DFT results

| Compound | Space group | Theory | Result |
|---|---|---|---|
| RbLiCrCl6 | C2 | r²SCAN+U+rVV10 | magnetization 0.096 T |
| Ca2CuZn | R3m | r²SCAN+rVV10 | N(EF) 0.58 per eV per atom |
| BaAu2SnSeS3 | P1 | HSE06 hybrid DFT | calculated bandgap energy 1.47 eV |
| FeAl2Se3S | P1 | r2SCAN meta-GGA | G-modulus 24.1 GPa; Young's modulus of elasticity 60.9 GPa; Poisson's ratio (μ) 0.27; volumetric mass density 3.80 g/cc; bulk modulus 43.0 GPa; universal elastic anisotropy index 1.1 |
| Ca3Pd7P4 | C2/m | r2SCAN meta-GGA | N(EF) 0.45 per eV per atom |
| CuAu3ZnGa | P2_1/m | r2SCAN meta-GGA | unscreened free-carrier plasma energy ħω_p 6.31 eV; minimum unscreened ħω_p over polarizations 6.12 eV; localized surface plasmon resonance quality factor −ε1/ε2 at 633 nm 1.0; solar-weighted absorptance of an optically thick sample 24 %; VLT (10 nm film) 24 %; width of the energy range where the principal components of Re ε differ in sign 0.00 eV |
| Rb3CeSb2Te6 | C2/m | r²SCAN+rVV10 | conduction-band effective mass along b 2.9 mₑ; conduction-band effective mass along a 3.0 mₑ |
| TlHfH2Cl8 | C2/m | r²SCAN+rVV10 | thallium electric field gradient (Vzz) 13.5 ×10²¹ V/m²; Tl quadrupolar asymmetry parameter ηQ 0.81; hafnium electric field gradient (Vzz) -12.6 ×10²¹ V/m²; Hf quadrupolar asymmetry parameter ηQ 0.15; abs(CQ) for Hf 1024 MHz; position of the highest-frequency peak in the hafnium NQR spectrum 219 MHz |
| K2TlAs | P2_1/m | r²SCAN+rVV10 | thallium electric field gradient (Vzz) 68.4 ×10²¹ V/m²; Tl quadrupolar asymmetry parameter ηQ 0.29; arsenic electric field gradient (Vzz) 4.12 ×10²¹ V/m²; As quadrupolar asymmetry parameter ηQ 0.51; abs(CQ) for As 30.9 MHz; position of the highest-frequency peak in the arsenic NQR spectrum 16.1 MHz |
| MgHF | Pmn2_1 | r²SCAN shifted to the HSE06 gap | energy at which direct absorption first reaches 1 per micrometre 6.72 eV; calculated E_onset − Eg 0.67 eV; energy at which direct absorption first reaches 10 per micrometre 6.94 eV; direct contribution to the absorption coefficient at 589 nm 0.00 per μm; ideal solar cell efficiency η (thickness L = 0.5 μm, direct absorption) 0.0 % |
| HfFeIr4Zn2 | P4/mmm | r2SCAN meta-GGA | N(EF) 0.19 per eV per atom |
| Na3AgO2 | Ibam | r2SCAN meta-GGA | electron band mass 0.69 mₑ |